Simulation summary

## Ge5SnSiC (Cm)
PBEsol results
density of states within about 0.4 eV of the Fermi energy: 0.179 states/eV per atom
excess enthalpy over a mechanical mixture of Cmm2 Ge<sub>5</sub>Si<sub>2</sub>C and Cmm2 Ge<sub>5</sub>Sn<sub>2</sub>C: 12.43 meV atom⁻¹

## PuCoAl (#189), tungsten on the plutonium site, sublattice concentration 1/9
PBEsol results
remark: doubtful
density of states within about 0.4 eV of the Fermi energy: 1.895 states/eV per atom
spin polarisation near the Fermi level: 62.76 %
total magnetic moment per cell: 35.08 μ_B
maximum local spin moment: 4.527 μ_B